First-principles data

PBEsol run on Ta2W (#139) finished: electronic DOS in a window of about ±0.2 eV centered on the Fermi energy = 0.921 states/eV per atom, mean Fermi speed = 5.428 10⁵ m/s
mBEEF run on CoNi2 (#139), under biaxial strain of +1% in the (001) plane, other dimensions fixed finished: electronic DOS in a window of about ±0.2 eV centered on the Fermi energy = 0.746 states/eV per atom, mean Fermi speed = 3.989 10⁵ m/s, spin polarization ratio near the Fermi energy = -58.89 %, maximum local spin moment = 1.933 μ_B, strain energy = 3.225 meV/atom, average of the two in-plane principal stresses (tension taken as positive) = 4.580 GPa
optB88-vdW run on LuMo5 (#123), +1% strain applied along the [100] axis finished: electronic DOS in a window of about ±0.2 eV centered on the Fermi energy = 0.789 states/eV per atom, strain energy = 1.340 meV/atom, axial stress under uniaxial loading (tensile positive) = 2.682 GPa
optB88-vdW run on CHf3N2Nb (#107) finished: electronic DOS in a window of about ±0.2 eV centered on the Fermi energy = 0.371 states/eV per atom
r2SCAN run on InSbSn (#186), uniaxial [0001] strain of +2.4%, laterally clamped finished: electronic DOS in a window of about ±0.2 eV centered on the Fermi energy = 0.382 states/eV per atom, strain energy = 3.023 meV/atom, axial stress under uniaxial loading (tensile positive) = 1.219 GPa
OFR2 run on Bi2PdPt2 (#166), under biaxial strain of +2% in the (0001) plane, other dimensions fixed finished: electronic DOS in a window of about ±0.2 eV centered on the Fermi energy = 0.442 states/eV per atom, strain energy = 13.86 meV/atom, average of the two in-plane principal stresses (tension taken as positive) = 5.010 GPa
rev-vdW-DF2 run on Ga4N3P (P3m1) finished: electronic DOS in a window of about ±0.2 eV centered on the Fermi energy = 0.060 states/eV per atom
r2SCAN run on Pt2Mo-type Ni2V (#71), +0.8% equibiaxial strain in (010) finished: electronic DOS in a window of about ±0.2 eV centered on the Fermi energy = 0.832 states/eV per atom, mean Fermi speed = 3.514 10⁵ m/s, strain energy = 0.851 meV/atom, average of the two in-plane principal stresses (tension taken as positive) = 1.503 GPa